Calculated properties

An In atom (bonded to 6 O; 2.72 Å from the defect) at an O vacancy holding one H (charge -1; as H on metal; the missing O was bonded to 1 In, 1 Ga and 2 Zn; nearest metals In at 1.4 Å, In at 2.1 Å, In at 2.1 Å, Zn at 3.0 Å and Ga at 3.4 Å) in amorphous indium gallium zinc oxide with an atomic ratio of In:Ga:Zn = 4:2:3 was studied in LAK on r²SCAN geometries (remark: such values missed their lab check, which had only other elements; a learned potential made the glass; metals trap two of the electrons, and in HSE06 such forms are almost never as stable as charge +1; the sign means little, as η is near 1), where its quadrupole coupling C_Q of ¹¹⁵In equals -139 MHz. Within r²SCAN + dilute-defect thermodynamics, intermetallic Pd2Al3 (P-3m1, no. 164) (0.2 atomic percent excess aluminum) (remark: this method missed its lab check on diffusion in compounds) is found to have an effective activation energy at 300 °C of diffusion by the Al vacancy, formation plus migration (in the basal plane) of 3.35 eV, an effective activation energy at 300 °C of diffusion by the Pd vacancy, formation plus migration (in the basal plane) of 2.83 eV, an effective activation energy at 300 °C of diffusion by the Al interstitial, formation plus migration (in the basal plane) of 1.43 eV and an effective activation energy at 300 °C of diffusion by the Pd interstitial, formation plus migration (in the basal plane) of 3.15 eV. NO adsorbed on Ru(0001), with a full layer of H in fcc hollows (coverage 0.99 per nm², intact) was studied in rev-vdW-DF2 (remark: a bond of the surface opens), where its shortest bond from adsorbate N to surface Ru equals 2.05 Å. Within RPBE//rev-vdW-DF2, HMe-amd adsorbed on Rh(111) (HMe-amd: N,N'-dimethylacetamidine) (remark: the same calculation in rev-vdW-DF2 missed its lab check) is found to have an adsorption energy (negative if bound) of -0.20 eV and a formation energy (against CH4(g), NH3(g) and H2(g)) of 5.12 eV.